Simulation summary

r2SCAN+rVV10 predicts that the reaction Si-CH3 + HBr → Si-Br + CH4 of one molecule with one Si-CH3 bond in non-crystalline SiC hydrogenated to 42 at.% H (cell formula Si40C44H60) (typical Si–C bond of 1.89 Å, with 4 C around the attacked Si and 3 H plus 1 Si on the leaving C, at angles of 111°, 111° and 112° to the bond, reactant complex) (remark: the glass is a bond-switching model) has a Si···C separation of the attacked centre and the leaving atom of 1.88 Å, a separation between the Si under attack and the incoming molecule's Br of 3.98 Å, a distance between the attacking molecule's bromine and the transferring hydrogen of 1.51 Å and an interatomic distance between the departing C and the migrating H of 3.92 Å.
r2SCAN+rVV10 predicts that the reaction Si-C + HBr → Si-Br + H-C of one molecule with one Si-C bond in organosilicate glass (SiCOH) with 25% of the bridging O atoms replaced by CH2 (Si32C16O48H32 supercell) (cleavage product of one typical scissile bond (1.84 Å), from attack at Si bearing 3 O and 1 C, leaving-group C attached to 2 H and 2 Si at 110°, 110° and 110° to the original bond) (remark: the glass is a bond-switching model) has a Si···C separation of the attacked centre and the leaving atom of 3.59 Å, a separation between the Si under attack and the incoming molecule's Br of 2.25 Å, a distance between the attacking molecule's bromine and the transferring hydrogen of 3.23 Å and an interatomic distance between the departing C and the migrating H of 1.10 Å.